Compound	Space group	System	Method	Remark	Result
p(2×1)-O/Mo(110) (0.5 ML, threefold hollow)	-	O atom (bonded to C, and to Mo of the surface) of intact adsorbed RuCpEt(CO)2, adsorption density 0.89 nm⁻²	RPBE ΔSCF on r2SCAN+rVV10 geometries	its lab check passed, but had no case like this	O 1s binding energy (referenced to the Fermi level, calibrated to one measured line) 531.42 eV
Al self-diffusion along the Σ13 (510)[001] symmetric tilt grain boundary in fcc Al	-	-	RPBE	the same calculation in r2SCAN missed its lab check	V_Al migration barrier along [001] 0.21 eV; V_Al migration barrier along [1-50] 0.73 eV; energy barrier for migration of aluminum self-interstitials parallel to [001] 0.00 eV; energy barrier for migration of aluminum self-interstitials parallel to [1-50] 0.75 eV
oxidation of the Si-Si linkage in SiH2(SiH3)-SiH3 (a molecular model of silicon) in aqueous media with Cl2 as the oxidant	-	3 additional explicit water molecules, 1 M etchant, single-step oxidation	ωB97M-V/SMD//B3LYP-D4	this method missed its lab check	ΔG of the reactant complex vs. separated reactants (25 °C) 26.0 kJ/mol; Gibbs energy of the transition state relative to the separated reactants (Si-O forms, Si-Cl forms, Si-Si breaks, Cl-Cl breaks and 2 H transfers, 25 °C) 101.6 kJ/mol; relative free energy of the product complex (PC) at 25 °C, with the sum of the isolated reactants set to zero -353.5 kJ/mol
perovskite-type CaZrO3	-	0% biaxial strain in the (001) film plane, Pnma symmetry, axes of the pseudocubic cell with a ≤ b	DFT-LDA	the same calculation in PBEsol on the r2SCAN+rVV10 structure missed its lab check	optical dielectric constant along the a axis 4.71; high-frequency dielectric constant along b 4.63; high-frequency relative permittivity parallel to the c axis 4.71
SiF2CH3 adsorbed on Si-terminated Mo5Si3(110)	-	-	rev-vdW-DF2	-	net atoms-in-molecules (AIM) charge of the adsorbate -0.28 e; ΔΦ_ads at an area of 1.01 nm² per adsorbate 0.05 eV; highest harmonic vibrational frequency of the adsorbate 3019 1/cm
a-Si3N4 surface bearing 4.3 NH2 groups and 4.3 NH groups per nm²	-	reaction N-H* + SiMe(NMe2)3 → N-SiMe(NMe2)2* + HNMe2 (SiMe(NMe2)3 = tris(dimethylamino)(methyl)silane), at a gas pressure of 10 Pa, in a 1.16 nm² simulation cell	transition-state theory on rev-vdW-DF2//r2SCAN+rVV10	this method missed its lab check on sticking probabilities; its edge-sharing tetrahedra may be unusually reactive; one patch of a glass that a learned potential made; the slab has a lower form	log10 of the site-normalized net reaction rate in s⁻¹ at 150 °C, with competing channels neglected -14.1; log10 of the site-normalized net reaction rate in s⁻¹ at 250 °C, with competing channels neglected -12.1; log10 of the site-normalized net reaction rate in s⁻¹ at 350 °C, with competing channels neglected -10.8; log10 of the site-normalized net reaction rate in s⁻¹ at 450 °C, with competing channels neglected -9.8
adsorbate-free CoSi2(111) cut to expose an intact Si-Co-Si sandwich layer	-	surface Si atom (bonded to 3 Co and 2 Si, and to N of the adsorbate; level with the adsorbate-free surface's top heavy atom; one of 2 alike) beside intact adsorbed SiH2(NMe2)2, adsorption density 0.91 nm⁻²	PBEsol ΔSCF on r2SCAN+rVV10 geometries	its lab check passed, but had no case like this; partly dissociated, with a bond stretched by over 18%	Si 2p3/2 binding energy (referenced to the Fermi level, calibrated to one measured line) 99.63 eV; binding energy offset of the silicon 2p3/2 photoemission peak from the substrate's own peak 0.05 eV
a free-standing (001) film of 2 cation layers cut from monoclinic (P21/c) ZrO2	-	with 2 H2O taken up on each face per 27 Å² cell	PBEsol on r2SCAN+rVV10 geometries	not checked against measurements; sensitive to the arrangement of H	magnitude of the vacuum potential step across the slab 0.00 eV
moly disilicide (MoSi2)	I4/mmm	Mo-site Ga	RPBE	not checked against measurements; may not be converged with the cell's size	formation energy relative to the most stable Ga site in the extreme Mo-rich limit, where a native defect has zero formation energy 7.23 eV; formation energy relative to the most stable Ga site in the extreme Si-rich limit, where a native defect has zero formation energy 0.00 eV; ΔE_f relative to the most stable Ga site (midpoint chemical potentials) 3.21 eV
an isolated pair of neutral B and C atoms	-	lowest electronic state found, relative to the separate atoms	scalar-relativistic PBE0	not checked against measurements	energy relative to the separated atoms at R = 0.25 Å 505.2 eV; energy relative to the separated atoms at R = 0.3 Å 336.2 eV; energy relative to the separated atoms at R = 0.35 Å 233.2 eV; energy relative to the separated atoms at R = 0.4 Å 167.9 eV; energy relative to the separated atoms at R = 0.45 Å 125.0 eV; energy relative to the separated atoms at R = 0.5 Å 95.70 eV
GaEt3 adsorbed on hydroxylated β-Ga2O3(010), with 5.8 terminal OH and 5.8 bridging OH per nm²	-	coverage 0.73 per nm², intact	r2SCAN+rVV10	-	net QTAIM charge of the adsorbate -0.04 e; change in vacuum level on adsorption 0.49 eV
gallium monophosphide (GaP)	-	C interstitial defect	DD-RSH-CAM	a lower state may be missing; this method missed its lab check on levels	E_ZPL (electron capture, initial charge +1) 1.28 eV; d_FC (electron capture, initial charge state +1) 0.21 eV; mean phonon energy ħω for electron capture at q = +1 37 meV; lower bound on the electron–phonon coupling strength (Huang–Rhys S) for electron capture at defect charge +1 5.7; classical CC-diagram barrier to nonradiative electron trapping by a defect of charge +1 1.37 eV; peak photon energy emitted if electron capture by the +1 charge state is radiative 1.07 eV
gas-phase reaction Ir(EtCp)(cod) → Ir(cod) + EtCp	-	cod: 1,5-cyclooctadiene	ωB97M-V//PBE0-D3(BJ)	not checked against measurements	298 K enthalpy of reaction 481.6 kJ/mol
rock salt-type GaN:Mg,Zr (16.7% Mg, 16.7% Zr, relative to all cations)	-	unstressed, disorder represented by a single Ga32Mg8Zr8N48 quasirandom cell	r2SCAN+rVV10	this method missed its lab check	ΔE vs. wurtzite (B4) 403.2 meV per formula unit
gaseous Ni(O2CH)2	-	name: bis(formato)nickel	PBE0-D3(BJ)//ωB97X-D3(BJ)	not checked against measurements; a ground state's spin is unsure	ionization energy without geometry relaxation 10.57 eV; AIE 9.67 eV; vertical electron affinity 1.03 eV; EA_ad 1.84 eV
interstitial O2 molecule in amorphous In-Ga-Zn oxide (In:Ga:Zn = 1:1:4)	-	at a site beside a void where it rests at charge 0 as a triplet O2 molecule, with O bonded to Zn at 2.41 Å, and O bonded to Zn at 2.22 Å, Fermi level at the conduction band minimum, against O2 gas	HSE06 hybrid DFT	a learned potential made the glass; not checked against measurements, and a related check on crystals missed; without dispersion; one site in one model	defect formation energy, q = 0 0.81 eV; defect formation energy, q = -1 -0.14 eV; defect formation energy, q = -2 -0.07 eV